Relaxed structures from a DFT study of interstitial O near the interface of amorphous HfO2 on amorphous InGaZnO4

They can include metastable forms and reference structures, such as a clean host or a free molecule. Learned potentials proposed many of the starting structures, and made any amorphous part.

A periodic cell (Ga20Hf40In20O161Zn20, charge -1, net moment 1 μB), relaxed in r2SCAN:
261
Lattice="11 0 0 0 11 0 0 0 26.3517" pbc="T T T"
O 7.868 1.055 0.056
O 6.05 8.385 0.113
In 1.724 9.317 0.219
O 5.178 0.096 0.442
O 4.381 5.689 0.402
O 3.442 8.264 0.631
Ga 0.847 4.334 0.709
In 9.538 2.162 0.909
Zn 5.241 2.031 1.012
O 10.378 5.592 0.955
O 0.262 7.957 1.109
O 7.611 9.785 1.529
Zn 7 7.545 1.639
O 7.146 5.461 1.732
In 4.824 9.583 1.787
O 0.758 10.286 1.844
In 1.889 1.035 1.935
O 0.722 2.81 1.948
In 9.7 9.581 1.862
O 1.868 5.314 1.985
Zn 7.277 0.619 2.074
In 3.64 6.577 2.143
O 3.668 2.143 2.219
O 8.836 7.488 2.272
O 6.62 2.446 2.366
Ga 0.685 6.747 2.446
Ga 8.924 5.521 2.451
O 9.281 0.803 2.614
O 9.221 3.631 2.638
O 5.307 7.773 2.781
O 3.204 10.43 2.84
Zn 2.991 3.781 2.909
Zn 6.143 4.229 2.952
O 2.041 7.801 3.107
O 5.846 10.862 3.374
O 4.463 4.956 3.497
Ga 1.617 9.582 3.583
O 10.574 5.941 3.67
Zn 4.234 0.917 3.755
In 0.101 3.84 3.754
Zn 8.13 2.498 3.895
O 10.374 9.296 3.929
O 1.238 0.618 4.091
O 8.044 5.808 4.319
In 9.158 7.624 4.522
In 10.213 0.4 4.583
O 1.982 3.836 4.588
In 5.56 7.418 4.779
Ga 6.86 10.397 4.807
O 7.294 8.651 4.865
O 6.755 3.346 5.025
O 8.19 0.692 5.197
O 10.175 2.666 5.177
O 3.515 6.738 5.179
O 2.028 9.417 5.45
O 3.789 1.593 5.466
In 3.458 4.747 5.668
Ga 7.365 4.91 5.776
In 2.016 0.613 6.109
Zn 5.405 2.313 6.201
O 6.025 6.063 6.18
O 6.046 0.023 6.34
Ga 2.897 8.029 6.274
O 9.856 7.57 6.516
O 10.948 10.792 6.506
O 4.703 8.512 6.698
Zn 0.293 8.872 6.84
Ga 10.636 3.104 6.915
Ga 7.774 0.894 7.073
O 4.836 4.019 7.075
O 0.013 4.828 7.45
O 8.327 4.879 7.372
Ga 4.856 10.19 7.46
O 0.996 1.961 7.587
Ga 9.67 6.141 7.614
O 1.728 7.552 7.577
O 9.237 2.163 7.743
O 3.107 10.693 7.746
O 6.568 2.114 7.768
O 2.758 4.384 7.78
Zn 5.597 7.04 7.752
O 8.535 10.572 8.103
Zn 1.517 5.787 8.357
In 10.452 0.49 8.489
O 7.237 7.283 8.741
Zn 2.109 2.761 8.929
In 7.868 3.408 8.905
Ga 4.518 4.394 8.937
O 0.535 9.611 8.876
O 5.745 10.369 9.041
O 4.488 6.289 9.165
In 7.562 9.215 9.295
Ga 2.352 9.965 9.305
O 10.252 6.725 9.356
Zn 5.565 1.338 9.452
O 4.037 2.651 9.482
O 3.676 8.835 9.943
O 6.226 4.454 9.96
Ga 10.863 8.405 10.122
O 2.141 5.621 10.218
O 7.211 1.934 10.333
O 2.153 0.341 10.437
O 10.08 0.989 10.47
In 6.335 6.562 10.546
Ga 3.155 7.13 10.54
O 9.068 3.97 10.553
O 9.236 9.086 10.673
O 1.407 2.833 10.761
Ga 9.629 5.702 10.789
O 1.383 8.075 11.106
O 6.463 8.757 11.114
Ga 4.891 9.823 11.094
O 5.037 0.647 11.3
In 8.317 0.596 11.412
In 3.333 1.829 11.442
Zn 0.627 0.547 11.58
Ga 1.691 4.43 11.62
O 8.177 6.426 11.64
Zn 6.746 3.292 11.699
O 4.56 6.718 11.835
O 10.952 5.188 11.95
O 3.485 3.911 12.078
In 9.838 3.214 12.423
In 8.571 8.441 12.607
O 0.168 9.944 12.625
Ga 4.455 5.194 12.844
O 4.182 9.372 12.766
O 7.944 2.151 12.924
Ga 1.025 8.347 12.98
O 6.18 4.499 13.118
O 8.014 10.487 13.093
O 10.814 1.578 13.188
O 2.68 1.051 13.304
O 1.989 6.703 13.443
O 10.373 7.463 13.377
Zn 5.503 8.238 13.458
O 1.22 3.925 13.566
Zn 7.751 5.761 13.683
O 7.188 7.591 13.859
O 9.38 4.578 13.998
Zn 10.272 10.762 14.024
Hf 0.216 5.708 14.12
Zn 3.28 10.347 14.122
Hf 1.466 2.139 14.439
Hf 7.431 0.975 14.655
O 4.248 5.52 14.672
O 1.838 8.869 14.736
O 5.673 2.263 15.075
Hf 2.975 7.133 15.246
O 4.697 8.208 15.309
Hf 5.647 4.242 15.388
O 8.982 10.905 15.445
O 0.689 0.335 15.532
O 8.457 2.367 15.746
O 7.325 5.196 15.66
O 6.09 10.834 15.735
O 2.908 2.642 15.836
O 1.649 5.645 15.833
O 0.125 2.819 15.914
O 10.197 6.024 15.91
O 3.36 10.736 16.038
Hf 9.175 4.283 16.187
Hf 4.521 1.271 16.514
Hf 10.039 1.194 16.606
Hf 1.303 9.735 16.703
Hf 5.817 9.04 16.76
O 7.505 8.07 16.918
O 2.392 7.852 17.125
O 10.796 8.268 17.128
O 5.36 4.278 17.324
Hf 0.593 6.416 17.442
Hf 1.759 3.365 17.454
O 10.869 4.34 17.652
O 10.465 10.608 17.839
O 5.073 7.402 17.901
O 5.837 1.468 18.036
O 8.289 4.63 17.958
Hf 6.73 6.11 18.145
Hf 9.03 8.768 18.13
O 9.316 1.994 18.321
O 3.454 2.285 18.26
O 2.255 10.261 18.334
O 5.092 9.914 18.522
O 1.012 1.954 18.591
O 2.099 5.149 18.551
O 7.947 10.41 18.578
Hf 3.529 8.494 19.001
Hf 5.199 3.215 19.143
O 8.1 7.19 19.186
Hf 9.809 3.802 19.308
O 10.572 6.123 19.316
Hf 6.289 0.245 19.75
Hf 9.637 0.432 19.651
Hf 2.535 0.842 19.662
O 5.822 5.291 19.688
O 1.645 7.771 19.678
O 9.962 8.907 19.975
O 6.824 2.498 20.155
O 4.536 1.267 20.361
Hf 1.372 5.766 20.375
O 8.613 4.79 20.545
O 0.487 0.17 20.598
O 4.244 7.59 20.648
O 2.968 9.923 20.608
O 0.419 4.024 20.706
O 9.661 2.219 20.778
O 4.141 3.829 20.776
O 8.085 0.175 20.94
Hf 9.245 6.708 20.903
Hf 0.777 9.121 21.038
O 2.245 1.994 21.361
O 5.964 9.915 21.44
Hf 4.659 5.714 21.585
Hf 7.523 3.521 21.732
O 0.148 7.018 21.749
Hf 0.361 2.233 21.875
O 7.883 7.829 21.852
O 2.533 5.933 21.987
Hf 4.16 9.221 22.246
Hf 4.101 2.328 22.305
O 6.504 5.192 22.27
Hf 7.88 9.777 22.406
O 2.06 8.682 22.602
O 10.058 9.546 22.557
O 4.011 0.222 22.822
O 6.133 2.412 22.858
O 8.954 5.654 22.866
O 5.079 7.376 23.076
O 4.138 4.284 23.2
O 8.675 2.891 23.275
O 0.589 0.804 23.443
O 0.38 3.393 23.511
Hf 7.245 6.71 23.549
Hf 1.5 6.96 23.466
O 8.505 0.083 24.026
O 7.244 8.739 24.123
O 3.226 2.111 24.265
Hf 9.661 4.414 24.355
Hf 10.387 10.396 24.376
O 6.115 0.287 24.543
O 3.966 9.268 24.488
Hf 7.257 2.01 24.6
O 0.074 6.008 24.631
O 2.942 6.348 24.691
Hf 4.116 0.248 24.854
O 5.888 5.819 24.866
O 0.591 8.606 24.88
Hf 1.18 2.051 25
Hf 4.001 4.326 25.169
O 8.464 6.317 25.279
Hf 4.582 7.414 25.289
O 8.195 3.616 25.618
O 5.527 2.995 25.688
Hf 7.265 10.018 25.79
O 10.782 0.788 25.911
O 10.713 3.335 25.909
Hf 10.135 7.238 25.926
O 9.294 9.232 25.923
O 2.237 3.688 25.986
O 2.377 0.384 26.102
Zn 6.927 4.946 26.261

A periodic cell (Ga20Hf40In20O161Zn20, charge -1, net moment 1 μB), relaxed in r2SCAN:
261
Lattice="11 0 0 0 11 0 0 0 26.3517" pbc="T T T"
O 7.875 1.067 0.048
O 6.065 8.385 0.101
In 1.734 9.295 0.241
O 5.202 0.064 0.435
O 4.403 5.686 0.417
Ga 0.849 4.352 0.68
O 3.458 8.258 0.651
O 10.334 5.57 0.809
In 9.543 2.149 0.892
Zn 5.288 2.003 0.971
O 0.212 7.933 1.129
O 7.633 9.792 1.516
Zn 6.975 7.473 1.587
O 7.178 5.411 1.688
In 4.87 9.56 1.811
O 0.761 10.271 1.836
In 1.88 1.037 1.897
O 1.851 5.427 1.87
In 9.703 9.553 1.864
O 0.766 2.854 1.957
Zn 7.314 0.596 2.123
O 3.662 2.162 2.11
Ga 9.007 5.505 2.192
In 3.656 6.599 2.179
O 8.779 7.451 2.284
O 6.604 2.386 2.39
Ga 0.686 6.779 2.507
O 9.299 0.819 2.622
O 9.218 3.645 2.563
Zn 3.001 3.815 2.755
O 5.359 7.737 2.782
O 3.232 10.464 2.802
Zn 6.234 4.189 2.951
O 2.022 7.846 3.134
O 5.865 10.817 3.387
O 4.533 4.893 3.452
Zn 4.302 0.98 3.635
O 10.455 5.907 3.598
Ga 1.669 9.644 3.59
In 0.072 3.784 3.785
Zn 8.218 2.486 3.918
O 10.29 9.277 3.931
O 1.22 0.594 4.048
O 1.99 4.24 4.344
O 7.662 5.971 4.516
In 9.097 7.591 4.514
In 10.186 0.361 4.597
In 5.748 7.133 4.749
Ga 6.805 10.339 4.869
O 6.785 3.303 5.011
O 3.645 6.773 5.002
O 7.245 8.607 5.008
O 9.964 2.673 5.119
O 8.146 0.624 5.218
O 3.822 1.817 5.274
O 2.063 9.45 5.451
In 3.61 4.72 5.559
Ga 7.271 4.825 5.905
Zn 5.466 2.174 6.04
In 2.014 0.779 6.073
O 1.479 2.848 6.086
Ga 2.962 7.996 6.142
O 5.946 0.083 6.334
O 5.63 5.588 6.324
O 9.914 7.548 6.47
O 10.965 10.822 6.501
O 4.704 8.484 6.746
Zn 0.378 8.872 6.752
Ga 10.748 3.032 6.885
Ga 7.746 1.006 7.059
O 8.29 4.97 7.426
O 1.775 7.454 7.427
O 0.015 4.783 7.498
Ga 4.826 10.165 7.476
O 3.303 4.556 7.608
Ga 9.753 6.135 7.596
O 9.167 2.203 7.689
O 6.45 2.261 7.692
Zn 5.521 6.963 7.717
O 3.112 10.826 7.707
O 0.81 1.846 8.025
Zn 1.708 5.601 8.069
O 8.426 10.622 8.082
In 10.334 0.427 8.512
O 7.161 7.307 8.68
In 7.83 3.473 8.888
O 0.569 9.594 8.862
O 5.697 10.437 9.058
Ga 2.351 10.065 9.25
Zn 2.045 2.287 9.306
Ga 4.195 4.559 9.288
O 4.497 6.471 9.278
O 10.225 6.72 9.35
In 7.524 9.218 9.261
Zn 5.489 1.421 9.433
O 3.934 2.699 9.61
O 6.096 4.503 10.007
O 3.605 8.928 9.976
O 2.402 5.387 10.147
Ga 10.88 8.368 10.077
O 7.164 1.996 10.255
O 2.209 0.449 10.41
O 10.02 0.977 10.506
In 6.323 6.615 10.545
Ga 3.132 7.16 10.531
O 8.978 3.997 10.607
O 9.249 9.071 10.609
Ga 9.628 5.711 10.79
O 1.341 2.733 11.096
O 1.37 7.907 11.079
O 6.463 8.794 11.097
Ga 4.885 9.861 11.08
O 5.119 0.678 11.345
In 8.206 0.648 11.379
Zn 0.627 0.637 11.578
O 8.174 6.457 11.624
In 3.444 1.832 11.656
Zn 6.794 3.398 11.671
Ga 1.722 4.42 11.689
O 10.993 5.207 11.915
O 4.538 6.768 11.887
O 3.514 3.918 12.189
In 9.87 3.206 12.414
In 8.565 8.461 12.553
O 0.273 9.964 12.575
O 4.194 9.418 12.762
O 7.91 2.182 12.892
Ga 4.482 5.249 12.889
Ga 1.049 8.337 12.96
O 6.203 4.549 13.148
O 8.029 10.506 13.054
O 10.775 1.57 13.258
O 2.693 1.027 13.406
O 2.003 6.704 13.447
O 10.377 7.495 13.358
Zn 5.499 8.252 13.442
O 1.195 3.95 13.63
Zn 7.771 5.802 13.705
O 7.198 7.63 13.842
O 9.389 4.592 13.979
Zn 10.274 10.723 13.967
Hf 0.209 5.734 14.128
Zn 3.292 10.306 14.175
Hf 1.431 2.143 14.472
Hf 7.421 0.98 14.624
O 4.261 5.529 14.722
O 1.84 8.863 14.744
O 5.655 2.267 15.06
Hf 2.983 7.141 15.262
O 4.699 8.232 15.296
Hf 5.675 4.244 15.389
O 8.972 10.888 15.396
O 0.681 0.323 15.536
O 8.437 2.364 15.722
O 7.346 5.216 15.678
O 6.092 10.843 15.722
O 1.641 5.671 15.831
O 2.884 2.631 15.864
O 10.19 6.027 15.911
O 0.103 2.799 15.951
O 3.369 10.723 16.082
Hf 9.191 4.272 16.188
Hf 4.52 1.276 16.52
Hf 10.008 1.163 16.576
Hf 1.307 9.742 16.717
Hf 5.827 9.048 16.754
O 7.511 8.071 16.915
O 2.402 7.862 17.137
O 10.8 8.27 17.128
O 5.382 4.271 17.324
Hf 0.598 6.423 17.445
Hf 1.764 3.359 17.487
O 10.885 4.354 17.651
O 10.476 10.61 17.83
O 5.084 7.404 17.886
O 5.848 1.469 18.032
O 8.306 4.618 17.953
Hf 6.745 6.111 18.128
Hf 9.036 8.765 18.131
O 9.33 1.99 18.3
O 3.467 2.28 18.273
O 2.245 10.271 18.356
O 5.108 9.915 18.522
O 2.114 5.154 18.553
O 7.961 10.415 18.564
O 1.022 1.988 18.667
Hf 3.543 8.503 19.001
Hf 5.221 3.217 19.145
O 8.114 7.187 19.182
Hf 9.827 3.79 19.298
O 10.587 6.135 19.315
Hf 9.663 0.433 19.644
Hf 6.309 0.249 19.745
Hf 2.556 0.846 19.683
O 5.836 5.296 19.678
O 1.66 7.777 19.682
O 9.974 8.926 19.972
O 6.846 2.507 20.155
O 4.561 1.27 20.371
Hf 1.386 5.773 20.373
O 8.627 4.789 20.522
O 0.505 0.17 20.609
O 4.264 7.592 20.64
O 2.997 9.925 20.61
O 0.425 4.04 20.716
O 9.682 2.218 20.763
O 4.162 3.828 20.777
O 8.106 0.176 20.928
Hf 9.26 6.698 20.901
Hf 0.788 9.125 21.037
O 2.268 1.998 21.383
O 5.985 9.918 21.434
Hf 4.68 5.717 21.574
Hf 7.551 3.536 21.729
O 0.164 7.024 21.747
O 7.906 7.831 21.849
Hf 0.377 2.247 21.873
O 2.554 5.934 21.98
Hf 4.183 9.22 22.243
Hf 4.129 2.331 22.312
O 6.519 5.199 22.264
Hf 7.9 9.779 22.395
O 2.079 8.688 22.596
O 10.074 9.544 22.565
O 4.027 0.22 22.828
O 8.961 5.633 22.842
O 6.166 2.423 22.858
O 5.089 7.376 23.069
O 4.154 4.285 23.195
O 8.726 2.888 23.251
O 0.603 0.812 23.44
Hf 1.535 6.96 23.45
O 0.415 3.401 23.51
Hf 7.255 6.72 23.546
O 8.521 0.111 24.01
O 7.242 8.764 24.107
O 3.269 2.118 24.286
Hf 9.684 4.428 24.348
Hf 10.401 10.408 24.375
O 6.124 0.312 24.544
O 3.978 9.256 24.489
Hf 7.314 1.998 24.568
O 0.098 6.019 24.586
O 2.959 6.333 24.694
Hf 4.126 0.232 24.857
O 5.9 5.833 24.863
O 0.62 8.62 24.884
Hf 1.202 2.049 24.993
Hf 3.993 4.335 25.161
O 8.488 6.366 25.23
Hf 4.595 7.409 25.297
O 8.216 3.628 25.584
O 5.571 3.058 25.706
Hf 7.266 10.031 25.788
O 10.8 0.789 25.915
O 10.732 3.314 25.898
Hf 10.154 7.27 25.863
O 9.302 9.248 25.897
O 2.244 3.69 25.98
O 2.382 0.369 26.089
Zn 6.815 4.817 26.25

A periodic cell (Ga20Hf40In20O161Zn20), relaxed in r2SCAN:
261
Lattice="11 0 0 0 11 0 0 0 26.3517" pbc="T T T"
O 7.867 1.056 0.057
O 6.047 8.387 0.094
In 1.715 9.305 0.221
O 5.183 0.075 0.447
O 4.38 5.712 0.407
O 3.437 8.268 0.646
Ga 0.834 4.349 0.669
In 9.547 2.137 0.899
O 10.33 5.577 0.869
Zn 5.236 2.009 0.982
O 0.198 7.944 1.105
O 7.614 9.771 1.515
Zn 6.978 7.518 1.601
O 7.177 5.434 1.679
In 4.841 9.564 1.809
O 0.732 10.277 1.824
In 1.865 1.021 1.905
O 0.719 2.832 1.942
O 1.83 5.389 1.899
In 9.685 9.563 1.854
Zn 7.28 0.596 2.067
O 3.643 2.131 2.16
Ga 8.98 5.506 2.24
In 3.634 6.631 2.163
O 8.784 7.461 2.308
O 6.591 2.409 2.382
Ga 0.641 6.758 2.458
O 9.272 0.801 2.612
O 9.174 3.639 2.675
Zn 2.897 3.783 2.732
O 5.364 7.759 2.794
O 3.183 10.419 2.811
Zn 6.178 4.221 2.861
O 1.972 7.817 3.112
O 4.469 4.896 3.321
O 5.85 10.847 3.377
O 10.45 5.917 3.624
Ga 1.587 9.602 3.571
Zn 4.235 0.918 3.678
In 0.067 3.817 3.768
Zn 8.035 2.483 3.903
O 10.342 9.289 3.923
O 1.198 0.593 4.076
O 1.981 4.011 4.447
O 7.66 6.021 4.544
In 9.128 7.611 4.515
In 10.167 0.39 4.584
In 5.804 7.274 4.795
O 3.668 6.865 4.909
Ga 6.816 10.428 4.851
O 7.322 8.709 4.99
O 6.659 3.328 5.069
O 8.14 0.751 5.201
O 10.219 2.633 5.22
In 3.671 4.844 5.316
O 3.754 1.504 5.392
O 2.02 9.398 5.446
Ga 7.227 4.854 5.905
In 1.997 0.591 6.086
Ga 2.986 7.999 6.143
Zn 5.207 2.343 6.266
O 5.61 5.681 6.3
O 6.008 0.059 6.388
O 9.928 7.507 6.476
O 10.928 10.746 6.489
O 4.738 8.44 6.757
Zn 0.381 8.804 6.763
O 3.556 3.545 6.943
Ga 10.64 3.051 6.963
Ga 7.682 0.995 7.073
O 8.333 4.907 7.398
O 1.827 7.41 7.425
O 0.108 4.761 7.467
Ga 4.86 10.134 7.483
O 0.98 1.898 7.64
Ga 9.778 6.088 7.587
O 6.452 2.266 7.744
O 3.115 10.691 7.725
O 9.176 2.176 7.759
Zn 5.436 6.878 7.822
O 3.485 4.704 7.881
O 8.426 10.618 8.078
Zn 1.713 5.647 8.228
In 10.37 0.401 8.437
O 7.13 7.259 8.716
O 0.577 9.541 8.83
In 7.81 3.464 8.937
O 5.71 10.396 9.081
Zn 2.055 2.211 9.161
In 7.536 9.183 9.238
O 10.268 6.69 9.335
Ga 2.361 9.972 9.272
Zn 5.536 1.372 9.454
O 4.519 6.408 9.458
O 3.952 2.608 9.574
Ga 4.229 4.483 9.701
O 3.641 8.901 10.029
Ga 10.879 8.362 10.083
O 6.148 4.463 10.158
O 2.301 5.489 10.184
O 2.158 0.436 10.319
O 7.207 1.947 10.29
O 10.092 0.945 10.416
O 9.077 3.975 10.541
In 6.359 6.627 10.63
O 9.251 9.054 10.608
Ga 3.142 7.184 10.653
Ga 9.65 5.699 10.783
O 1.413 2.753 10.955
O 1.371 7.971 11.107
O 6.508 8.8 11.12
Ga 4.932 9.861 11.104
In 8.309 0.605 11.358
O 5.114 0.684 11.355
Zn 0.639 0.625 11.562
In 3.405 1.805 11.576
Zn 6.731 3.292 11.75
Ga 1.699 4.414 11.658
O 8.217 6.435 11.65
O 3.66 4.024 11.852
O 10.979 5.185 11.947
O 4.56 6.807 12
In 9.803 3.225 12.428
In 8.591 8.456 12.577
O 0.252 9.981 12.586
O 4.22 9.444 12.78
O 7.925 2.152 12.893
Ga 4.489 5.236 12.922
Ga 1.042 8.364 12.994
O 8.102 10.508 13.058
O 10.81 1.613 13.192
O 6.2 4.521 13.196
O 2.694 1.051 13.357
O 2.009 6.719 13.446
O 10.395 7.487 13.385
Zn 5.495 8.24 13.466
O 1.361 3.967 13.563
Zn 7.777 5.798 13.742
O 7.208 7.624 13.841
O 9.409 4.589 13.996
Zn 10.277 10.769 13.975
Hf 0.233 5.726 14.129
Zn 3.304 10.332 14.171
Hf 1.455 2.159 14.461
Hf 7.432 0.969 14.647
O 4.22 5.468 14.735
O 1.849 8.876 14.744
O 5.667 2.258 15.076
Hf 2.982 7.138 15.267
O 4.709 8.197 15.307
Hf 5.681 4.232 15.415
O 8.989 10.903 15.419
O 0.694 0.347 15.521
O 8.444 2.372 15.723
O 7.349 5.217 15.689
O 6.099 10.828 15.722
O 1.641 5.66 15.83
O 2.898 2.628 15.853
O 0.106 2.839 15.897
O 10.199 6.028 15.908
O 3.37 10.725 16.07
Hf 9.198 4.28 16.203
Hf 4.526 1.268 16.53
Hf 10.033 1.189 16.585
Hf 1.3 9.748 16.714
Hf 5.83 9.037 16.765
O 7.512 8.062 16.916
O 2.395 7.86 17.13
O 10.801 8.271 17.125
O 5.385 4.277 17.345
Hf 1.775 3.37 17.476
Hf 0.597 6.425 17.45
O 10.885 4.344 17.653
O 10.482 10.616 17.818
O 5.083 7.401 17.898
O 5.85 1.469 18.035
O 8.307 4.622 17.966
Hf 6.742 6.108 18.146
Hf 9.034 8.765 18.128
O 9.328 1.993 18.301
O 3.468 2.286 18.268
O 2.25 10.266 18.346
O 5.101 9.917 18.517
O 1.021 1.969 18.611
O 2.115 5.157 18.552
O 7.957 10.411 18.558
Hf 3.539 8.499 19.003
Hf 5.214 3.216 19.155
O 8.114 7.191 19.186
Hf 9.823 3.791 19.306
O 10.582 6.131 19.314
Hf 9.658 0.426 19.64
Hf 6.304 0.247 19.746
Hf 2.55 0.843 19.674
O 5.836 5.294 19.696
O 1.653 7.774 19.674
O 9.973 8.939 19.964
O 6.84 2.5 20.159
O 4.553 1.269 20.367
Hf 1.382 5.77 20.374
O 8.627 4.785 20.54
O 0.506 0.174 20.599
O 4.254 7.592 20.644
O 2.987 9.925 20.606
O 0.428 4.031 20.709
O 9.683 2.21 20.76
O 4.153 3.829 20.782
O 8.1 0.174 20.922
Hf 9.253 6.698 20.904
Hf 0.787 9.126 21.031
O 2.261 1.997 21.37
O 5.975 9.919 21.433
Hf 4.669 5.717 21.581
Hf 7.531 3.534 21.73
O 0.156 7.023 21.744
O 7.893 7.829 21.845
Hf 0.373 2.239 21.87
O 2.544 5.934 21.982
Hf 4.172 9.22 22.244
Hf 4.116 2.329 22.312
O 6.51 5.198 22.272
Hf 7.888 9.777 22.388
O 2.07 8.685 22.593
O 10.062 9.549 22.556
O 4.019 0.22 22.826
O 6.151 2.419 22.867
O 8.957 5.649 22.854
O 5.081 7.379 23.073
O 8.707 2.889 23.25
O 4.143 4.283 23.201
O 0.598 0.808 23.438
Hf 1.517 6.961 23.45
O 0.401 3.397 23.51
Hf 7.243 6.72 23.545
O 8.504 0.112 24.007
O 7.239 8.759 24.104
O 3.249 2.112 24.282
Hf 9.673 4.417 24.338
Hf 10.386 10.409 24.364
O 3.957 9.259 24.489
O 6.11 0.306 24.553
Hf 7.298 1.994 24.573
O 0.087 6.009 24.605
O 2.942 6.336 24.689
Hf 4.112 0.234 24.855
O 5.884 5.828 24.858
O 0.598 8.617 24.87
Hf 1.192 2.049 24.992
Hf 3.991 4.341 25.166
O 8.466 6.346 25.251
Hf 4.58 7.41 25.293
O 8.213 3.613 25.593
O 5.553 3.055 25.721
Hf 7.253 10.019 25.779
O 10.786 0.791 25.909
O 10.715 3.322 25.899
Hf 10.133 7.269 25.859
O 9.287 9.245 25.892
O 2.241 3.683 25.992
O 2.369 0.373 26.094
Zn 6.848 4.849 26.227
